First-principles data

Compound & Symmetry & System & Theory & Remark & E$_f$ [eV] \\
\hline
BiSb2Te4 & R-3m & neutral Sb-on-Te antisite (3-fold site), 28-atom cell, from the pure elements & PET-OMAD-S (machine-learned potential) & doubtful: it includes the strain energy of another functional's geometry & 0.03 \\